Computed values

Compound, Symmetry, Functional, Electron density-of-states effective mass [m₀], Effective density of states for electrons at room temperature [cm^-3], Energy separation to the next conduction band [eV], Hole effective mass m_h* [m₀], Hole DOS mass m_dh [m₀], VB effective density of states at room temperature [cm^-3]
Ag2HgSiSe2S2, C2, r2SCAN meta-GGA, 0.17, 1.8e+18, 1.96, 1.0, 2.1, 7.8e+19